DFT results

Zr2TiPtSi4 (space group Pm), neutral Pt vacancy, 32-atom cell, from the pure elements | SevenNet-l3i5 (machine-learned potential) | formation energy: 2.39 eV
Al1 Hf2 Nb1 (space group P4/mmm), neutral Al_Hf, supercell size: 32 atoms, reference: pure elements | PBEsol | formation energy: -0.40 eV
Ga1 N2 Sc1 (space group C2/m), neutral v_Ga, supercell size: 32 atoms, reference: pure elements | PET-OMat-S (machine-learned potential) | formation energy: 4.46 eV
Ag12 Ba1 (space group C2/m), neutral Agᵢ, barium-rich, 26 atoms/cell | PET-OMAD-S (machine-learned potential) | formation energy: 1.23 eV
Au1 In1 Sn1 (space group F-43m), neutral In_Au, supercell size: 24 atoms, reference: pure elements | TM (remark: doubtful: it includes the strain energy of another functional's geometry) | formation energy: 0.89 eV
Ga7 Pd1 Y2 (space group P4mm), neutral v_Y (next to 16 Ga), supercell size: 30 atoms, reference: pure elements | HSE06 (remark: doubtful: it includes the strain energy of another functional's geometry) | formation energy: 2.86 eV
Ir1 La2 Ni4 Sb3 (space group P-4m2), neutral v_La, supercell size: 30 atoms, reference: pure elements | HSE06 (remark: doubtful: it includes the strain energy of another functional's geometry) | formation energy: 4.76 eV
Sn3Ge5Se5Te3 (space group Pm), neutral Ge vacancy (site 1 of 5), 32-atom cell, from the pure elements | LDA (remark: doubtful: it includes the strain energy of another functional's geometry) | formation energy: 1.04 eV
Al1 Mo3 N6 W2 (space group P3m1), neutral v_Mo (site 3 of 3), supercell size: 48 atoms, reference: pure elements | PET-OMAD-S (machine-learned potential) | formation energy: 2.97 eV
Hf1 N3 Y2 (space group P-3m1), neutral Y_Hf, supercell size: 24 atoms, reference: pure elements | r2SCAN+rVV10+SOC | formation energy: 0.03 eV
P1 Pd1 Sr1 (space group P-6m2), neutral Pdᵢ, supercell size: 24 atoms, reference: pure elements | r2SCAN | formation energy: 0.81 eV
Au1 Nb2 Ru2 (space group P4/mbm), neutral Nb_Au, supercell size: 30 atoms, reference: pure elements | PBEsol | formation energy: 0.49 eV
Cr2 Mn3 V1 (space group P4/mmm), neutral Mn_V, supercell size: 24 atoms, reference: pure elements | PET-OMat-S (machine-learned potential) | formation energy: 0.71 eV
Cu3 P2 Y1 (space group P-1), neutral Cuᵢ, supercell size: 24 atoms, reference: pure elements | r2SCAN (remark: doubtful: this method may have relaxed the cell to another structure than the given one) | formation energy: 1.77 eV
Mg1 P2 Pd5 Sr1 (space group P4/mmm), neutral Mgᵢ, supercell size: 36 atoms, reference: pure elements | r2SCAN-L (remark: doubtful: it includes the strain energy of another functional's geometry) | formation energy: 2.67 eV
Hf5 N5 Ti1 (space group C2/m), neutral v_N (site 2 of 3), supercell size: 33 atoms, reference: pure elements | PET-OMat-S (machine-learned potential) | formation energy: 3.25 eV